{"compound": "tetragonal LaPd6Bi", "space_group": "No. 123", "system": "(001) facet, terminated by PdBi over 2 Pd", "method": "r2SCAN", "workfunction [eV]": 4.30}
{"compound": "rhombohedral plutonium monosulphide (PuS)", "space_group": "No. 166", "system": "(01-12) facet, terminated by PuS over PuS", "method": "r2SCAN", "workfunction [eV]": 2.32}
{"compound": "hexagonal Mg15Si", "space_group": "No. 187", "system": "(10-11) facet, terminated by Mg3Si over 4 Mg", "method": "r2SCAN", "workfunction [eV]": 3.74}
{"compound": "ScNiSi3", "space_group": "Cmmm", "system": "(001) surface, ending in ScSi over NiSi2", "method": "r2SCAN", "workfunction [eV]": 3.91}
{"compound": "tetragonal CaRu2As2", "space_group": "No. 139", "system": "(103) facet, terminated by Ru over As", "method": "r2SCAN", "workfunction [eV]": 4.02}
{"compound": "hexagonal SrAlGe", "space_group": "No. 187", "system": "(0001) facet, terminated by Sr over AlGe", "method": "r2SCAN", "workfunction [eV]": 3.05}
{"compound": "cubic YRh3C", "space_group": "No. 221", "system": "(111) facet, terminated by C over YRh3", "method": "r2SCAN", "workfunction [eV]": 4.32}
{"compound": "orthorhombic LaNi4Si", "space_group": "No. 65", "system": "(001) facet, terminated by Ni2Si over LaNi2", "method": "r2SCAN", "workfunction [eV]": 4.96}